## amorphous phase of InGaZnO4 (3 K/ps quench), O atom (bonded to 2 In, 1 Ga and 1 Zn; 2.82 Å from the defect) at an O vacancy (charge 0; the missing O was bonded to 1 In and 2 Ga; nearest metals Ga at 1.5 Å, Ga at 1.7 Å, In at 2.4 Å, In at 3.2 Å and Ga at 3.6 Å)
DFT (r2SCAN) results
remark: not checked against measurements; a learned potential made the glass; with the core hole its sign may differ
initial-state O 1s binding-energy shift (relative to its element's mean in the defect-free film): 0.14 eV
initial-state O 1s binding-energy shift (relative to the same atom without the defect): -0.08 eV

## HF-induced Si–Si bond scission in the silicon model cluster Si(SiH3)2(OH)–SiH3 in the aqueous phase, 1 M etchant, 3 more waters treated explicitly, associative channel
r2SCAN-D4/SMD//B3LYP-D4 results
remark: this method missed its lab check
Gibbs energy of the reactant complex relative to the separated reactants (25 °C): 15.0 kJ/mol
Gibbs energy of the first transition state relative to the separated reactants (Si-F forms and 2 H transfers, 25 °C): 59.2 kJ/mol
Gibbs energy of the intermediate relative to the separated reactants (adduct, 25 °C): 61.4 kJ/mol
Gibbs energy of the second transition state relative to the separated reactants (Si-Si breaks and 2 H transfers, 25 °C): 93.0 kJ/mol
Gibbs energy of the product complex relative to the separated reactants (25 °C): -72.6 kJ/mol

## amorphous In-Ga-Zn-O (In:Ga:Zn = 1:2:1), In atom (neighbours O at 2.07, 2.08, 2.28 and 2.40 Å; H at 1.81 Å; nearest metal Ga at 3.05 Å; 1.81 Å from the defect) at an O vacancy holding one H (charge +1; as H on metal; the missing O was bonded to 3 In and 1 Ga; nearest metals In at 1.9 Å, In at 2.5 Å, In at 2.6 Å, Ga at 2.7 Å and Zn at 3.0 Å)
HSE06 ΔSCF on r2SCAN geometries results
remark: not checked against measurements; a learned potential made the glass; includes a lasting rearrangement of the glass; without the cell's charged background, about 0.2 eV higher per unit of positive charge
core-level In 3d binding-energy shift (relative to its element's mean in the defect-free film): 0.22 eV

## thermal atomic layer deposition of Mo on Mo(321) using MoO2Cl2, O2 and H2, pulsed in that order, doses: 10 Pa for 2 s then 100 Pa for 10 s then 100 Pa for 10 s, with 5 s purges
a mean-field microkinetic model on r2SCAN+rVV10//rev-vdW-DF2 (worse than guessing on published processes) results
remark: this model missed its lab check; every site acts as a step edge in the model; saturation is unsure, as dense layers rebuild the surface; no growth of Mo, with solid MoO2 favoured; that may be false, as this functional puts deposition too far uphill
net Mo growth per cycle (100 °C): 0.00 atoms/nm²
net Mo growth per cycle (200 °C): 0.00 atoms/nm²
net Mo growth per cycle (300 °C): 0.00 atoms/nm²
net Mo growth per cycle (400 °C): 0.00 atoms/nm²

## gaseous SnMe(OMe), name: methoxo(methyl)tin
ωB97X-D3(BJ) results
Sn-C distance (center to ligand): 2.164 Å
Sn-O distance: 1.980 Å
C-Sn-O angle: 91 degrees

## gaseous SiCp, name: (cyclopentadienyl)silicon
ωB97M-V without VV10//ωB97X-D3(BJ) results
dipole moment: 0.98 D

## O-enriched TiN(001)/monoclinic ZrO2(010)/TiN(001) heterostructure (O excess of 5.5 nm⁻²), O atom (bonded to 4 Zr at 2.20 to 2.23 Å; 4.4 Å into the monoclinic ZrO2(010) from the electrode's outer plane) in a stack
DFT (r2SCAN) results
remark: one small model of the interface
Bader charge of O (ground state): -1.35 e
gain of electrons on the atom with a core hole (in the bands within about 1 eV of the Fermi level): 0.00

## silicon (Si), Ca_i, total magnetization (μB): 0 for q = +2, 1 for q = +1
HISS results
remark: this method missed its lab check
transition level above valence band (+2/+1): 1.16 eV
transition level below conduction band (+2/+1): 0.26 eV